Computed values

Within r²SCAN, tetragonal ruthenium monoboride [I4₁md, No. 109] is found to have a calculated density of 9.18 g/cm3, a decomposition energy ΔEd (compound minus competing phases) of 80 meV/atom, a cohesion energy of 6.52 eV/atom and a Fermi-level density of states of 0.61 per eV per atom.
Li5Be2Si2 [P-3m1] was studied in r²SCAN, where its calculated density equals 1.63 g/cm3, its decomposition energy ΔEd (compound minus competing phases) equals 42 meV/atom, its cohesion energy equals 2.94 eV/atom and its Fermi-level density of states equals 0.09 per eV per atom.
Sc3TiB8 [Fmmm] was studied in r²SCAN, where its calculated density equals 3.86 g/cm3, its decomposition energy ΔEd (compound minus competing phases) equals 17 meV/atom, its cohesion energy equals 6.46 eV/atom and its Fermi-level density of states equals 0.27 per eV per atom.
Within r²SCAN, rhombohedral Ba₄CaSnNb₂O₁₂ [R3̄m, No. 166] is found to have a calculated density of 6.19 g/cm3, a decomposition energy ΔEd (compound minus competing phases) of -7 meV/atom and a cohesion energy of 6.08 eV/atom.
Within r2SCAN+D4, LuIr3Te2 [P-3m1] is found to have a calculated density of 13.66 g/cm3, a decomposition energy ΔEd (compound minus competing phases) of 683 meV/atom and a Fermi-level density of states of 0.60 per eV per atom.
Ir3PtGe4 [Pm] was studied in r²SCAN, where its calculated density equals 13.98 g/cm3, its decomposition energy ΔEd (compound minus competing phases) equals -8 meV/atom, its cohesion energy equals 5.71 eV/atom and its Fermi-level density of states equals 0.32 per eV per atom.
Within r²SCAN, hexagonal La₄YbSi₃O₁₃ [P6₃, No. 173] is found to have a calculated density of 5.86 g/cm3, a decomposition energy ΔEd (compound minus competing phases) of -29 meV/atom and a cohesion energy of 6.82 eV/atom.
rhombohedral Ca₂HfSnN₄ [R3̄m, No. 166] was studied in r2SCAN+rVV10, where its calculated density equals 6.96 g/cm3, its decomposition energy ΔEd (compound minus competing phases) equals 1 meV/atom and its cohesion energy equals 5.51 eV/atom.
Within r²SCAN, NaInS2 [R-3m] is found to have a calculated density of 3.99 g/cm3, a decomposition energy ΔEd (compound minus competing phases) of -72 meV/atom and a cohesion energy of 3.45 eV/atom.
Within r²SCAN, monoclinic HgBe₃I₄Br₄ [Cc, No. 9] is found to have a calculated density of 2.04 g/cm3, a decomposition energy ΔEd (compound minus competing phases) of 32 meV/atom and a cohesion energy of 2.66 eV/atom.
Within r²SCAN, hexagonal Ti₄NbN₃ [P6₃/mmc, No. 194] is found to have a calculated density of 5.81 g/cm3, a decomposition energy ΔEd (compound minus competing phases) of 66 meV/atom, a cohesion energy of 6.42 eV/atom and a Fermi-level density of states of 0.77 per eV per atom.
Within r²SCAN, rhombohedral Ni₂Al₃Si [R3m, No. 160] is found to have a calculated density of 4.38 g/cm3, a decomposition energy ΔEd (compound minus competing phases) of 49 meV/atom, a cohesion energy of 4.61 eV/atom and a Fermi-level density of states of 0.38 per eV per atom.
Within r2SCAN+rVV10, monoclinic GeSb₃O₆ [P2₁, No. 4] is found to have a calculated density of 5.68 g/cm3, a decomposition energy ΔEd (compound minus competing phases) of 95 meV/atom and a cohesion energy of 4.40 eV/atom.
Within r2SCAN+rVV10, triclinic TmCuZnS₃ [P1̄, No. 2] is found to have a calculated density of 5.47 g/cm3 and a decomposition energy ΔEd (compound minus competing phases) of 119 meV/atom.
Within GGA-PBEsol, hexagonal Li₂Ir [P6/mmm, No. 191] is found to have a calculated density of 8.78 g/cm3, a decomposition energy ΔEd (compound minus competing phases) of 50 meV/atom and a Fermi-level density of states of 0.21 per eV per atom.
Experimentally, PdTe2 (Cd(OH)2 (C6) type, P-3m1) has a density of 8.3 g/cm³ (single crystal, X-ray density). Within r²SCAN, PdTe2 [Pa-3] is found to have a calculated density of 8.11 g/cm3, a decomposition energy ΔEd (compound minus competing phases) of 43 meV/atom, a cohesion energy of 3.17 eV/atom and a Fermi-level density of states of 0.42 per eV per atom.
TiNb4BeZn2 [I4/mcm] was studied in GGA-PBEsol, where its calculated density equals 7.59 g/cm3, its decomposition energy ΔEd (compound minus competing phases) equals 52 meV/atom and its Fermi-level density of states equals 0.92 per eV per atom.
monoclinic HgBe₃Br₈ [Cc, No. 9] was studied in r²SCAN, where its calculated density equals 2.05 g/cm3, its decomposition energy ΔEd (compound minus competing phases) equals 31 meV/atom and its cohesion energy equals 2.86 eV/atom.
Within r2SCAN+rVV10, MgSi(BO3)2 [R-3] is found to have a calculated density of 3.47 g/cm3, a decomposition energy ΔEd (compound minus competing phases) of 37 meV/atom and a cohesion energy of 6.47 eV/atom.
Within r²SCAN, GdRuBe2B2 [Pbam] is found to have a calculated density of 7.29 g/cm3, a decomposition energy ΔEd (compound minus competing phases) of 180 meV/atom, a cohesion energy of 5.38 eV/atom and a Fermi-level density of states of 0.29 per eV per atom.
MoZn2Al [I4/mmm] was studied in GGA-PBEsol, where its calculated density equals 7.40 g/cm3, its decomposition energy ΔEd (compound minus competing phases) equals 115 meV/atom and its Fermi-level density of states equals 0.58 per eV per atom.
Within r²SCAN, tetragonal ScZrNi₄B₄C₂ [P4/mmm, No. 123] is found to have a calculated density of 6.04 g/cm3, a decomposition energy ΔEd (compound minus competing phases) of 54 meV/atom, a cohesion energy of 6.21 eV/atom and a Fermi-level density of states of 0.62 per eV per atom.
Within r²SCAN, orthorhombic NbVB₂ [Amm2, No. 38] is found to have a calculated density of 6.69 g/cm3, a decomposition energy ΔEd (compound minus competing phases) of 51 meV/atom, a cohesion energy of 6.70 eV/atom and a Fermi-level density of states of 0.27 per eV per atom.
Measurements on Zn2VO4 (Fd-3m) find a density of 5200 kg/m³. Within r2SCAN+U, Zn2VO4 [Imma] is found to have a calculated density of 5.52 g/cm3 and a decomposition energy ΔEd (compound minus competing phases) of 20 meV/atom.